DFT results

At the DFT-HSE06 level, hexagonal TiCrIr6 (P-6m2) shows an elastic constant C33 of 694.8 GPa, an elastic constant C44 of 169.2 GPa, a Poisson's ratio (Voigt–Reuss–Hill average) of 0.263, a polycrystalline P-wave velocity of 5.737 km/s, a vt (polycrystal) of 3.255 km/s and a Debye temperature (elastic) of 450.7 K. According to DFT (LDA), defect chalcopyrite cadmium aluminum selenide (+1.6% biaxial strain in (001), no Poisson relaxation) has an average electron effective mass of 0.17 m0.